Simulation summary

Task: estimate the HSE06 result for RhCoAl2 (space group Fm-3m).
Answer: computed bandgap 0.00 eV

Q: What does r2SCAN give for a (11$\bar{2}$0)-oriented rhombohedral MgCd$_{4}$Te$_{5}$ surface (space group R3m, No. 160) (4.6 Å thick film)?
A: The surface energy σ is 0.25 J/m2.

Task: estimate the HSE06 result for S$_{\mathrm{O}}$ (4-fold site) in orthorhombic GdNiO$_{3}$ (space group Pnma, No. 62) (on 1 of 24 sublattice sites).
Answer: highest spin magnetic moment among all atomic sites 6.948 μB

Task: estimate the PBEsol result for V$_{\mathrm{Pt}}^{×}$ in cubic LiPtIn$_{2}$ (space group Fm$\bar{3}$m, No. 225) (cell size N$_{atoms}$ = 32).
Answer: density of states within about 0.4 eV of the Fermi energy 0.253 states/eV per atom

Q: What does HSE06 give for V$_{\mathrm{Al}}^{×}$ (site 1 of 2) in orthorhombic Al$_{4}$ZrTiO$_{10}$ (space group Amm2, No. 38) (vs. pure elements, 48 atoms/cell)?
A: The ΔE$_{f}$ is 12.93 eV.

Task: estimate the vdW-DF-cx result for a (11$\bar{2}$0)-oriented trigonal RbFeO$_{6}$I surface (space group P312, No. 149) (7.5 Å thick film).
Answer: net magnetization 0.37 μB per atom

Q: What does HSE06 give for the (100) surface of CoIn2 (space group Fddd) (6.4 Å film)?
A: The highest spin magnetic moment among all atomic sites is 1.895 μB.

Task: estimate the r2SCAN result for tetragonal Mg$_{3}$ZrIr$_{4}$ (space group P4/mmm, No. 123).
Answer: density of states within about 0.4 eV of the Fermi energy 0.365 states/eV per atom

Q: What does mBJ give for Si$_{\mathrm{P}}$ (site 2 of 2) in monoclinic Zn$_{2}$Sn$_{2}$P$_{3}$As (space group C2, No. 5) (16.7% Si-doped)?
A: The computed widest band gap in the vicinity of the Fermi level is 0.779 eV and the computed gap between the highest occupied and lowest unoccupied levels is 0.000 eV.

Task: estimate the r2SCAN result for Nb2Co2In (space group P4/mbm).
Answer: heat of formation -0.07 eV atom⁻¹

Task: estimate the PBEsol result for Br$_{\mathrm{Cl}}$ (2-fold site) in triclinic H$_{8}$CdCuO$_{4}$Cl$_{4}$ (space group P$\bar{1}$, No. 2) (on 1 of 12 sublattice sites).
Answer: unit cell dimension a 3.998 Å, unit cell dimension b 6.970 Å, c-axis length 8.496 Å, d$_{avg}$ (doped site to nearest atom) 2.431 Å and change in cell volume per atom 0.998 %

Q: What does HSE06 give for Pb$_{\mathrm{Sn}}$ in stannite Ag$_{2}$CdSnS$_{4}$ (on 1 of 4 sublattice sites)?
A: The computed widest band gap in the vicinity of the Fermi level is 1.030 eV and the computed gap between the highest occupied and lowest unoccupied levels is 1.030 eV.